At the HSEsol level, V₂PdCu (P4/mmm) shows an elastic constant C13 of 145.6 GPa, an elastic constant C33 of 345.5 GPa, an elastic constant C44 of 123.8 GPa and a Hill-averaged Poisson ratio of 0.338.
According to B1WC, Cs₂MnF₅ (P4/mmm) ((001) biaxial strain, ε = +1.5%) (remark: not the ground state) has a maximum local spin moment of 3.729 μ_B.
At the r²SCAN level, Si₅GeSn₄ (R3m) ((10-10) biaxial strain, ε = +1%) shows a calculated band gap of 0.00 eV.
According to MACE-MPA-0 (machine-learned potential), ZnLa₂PbO₆ (R-3) has a formation energy per atom of -2.38 eV per atom.